Crystal & Symmetry & Functional & Remark & Result \\
\hline
VAlMg$_{30}$O$_{32}$ & #123 & r2SCAN+U & - & main component V$_{zz}$ of the EFG tensor at Al -4.73 ×10²¹ V/m²; η$_Q$(Al) 0.00; absolute value of eQV_zz/h at the aluminum nucleus 16.8 MHz; highest Al NQR frequency 5.03 MHz; main component V$_{zz}$ of the EFG tensor at V 0.85 ×10²¹ V/m²; η$_Q$(V) 0.00 \\
CsSiP$_2$O$_7$F & #4 & r2SCAN meta-GGA & - & per-atom electron population of the occupied Cs(5p) states 6.0; occupied Cs 5p band center relative to the valence band maximum -5.63 eV; per-atom electron population of the occupied Si(3p) states 0.9; occupied Si 3p band center relative to the valence band maximum -6.90 eV; per-atom electron population of the occupied P(3p) states 1.1; occupied P 3p band center relative to the valence band maximum -5.82 eV \\
Co2Fe3Ti(PO4)6 & R3 & r2SCAN+U & - & average volume per atom 11.9 Å3/atom \\
TmHoRb$_2$S$_4$ & #10 & r2SCAN+rVV10 & 4f levels left out & hull distance 0.0 meV per atom; volumetric mass density 5.00 g/cm³ \\